First-principles data

When tetragonal RhMnSr2O6 [I4/m] is calculated with HSE06, the theoretical band gap is 0.0 eV.

When trigonal Ac2O2Se [P-3m1] is calculated with HSE06, the theoretical band gap is 3.3 eV.

We ran HSE06 on C32H30Mn2N2O10 [P-1] and found that its theoretical band gap is 2.6 eV.

When A-site-ordered perovskite V4Cu3NaO12 is calculated with HSE06, the theoretical band gap is 1.1 eV.

When rhombohedral Bi2Pb3Te2Se4 [R-3m] is calculated with HSE06, the theoretical band gap is 0.7 eV.

When orthorhombic AgBa3 [Immm] is calculated with r²SCAN, the theoretical band gap is 0.0 eV.

We ran HSE06 on α-CdSO4 [Pmn21] and found that its theoretical band gap is 5.3 eV.

When CsAlP2Se2S5 [C2] is calculated with HSE06, the theoretical band gap is 3.2 eV.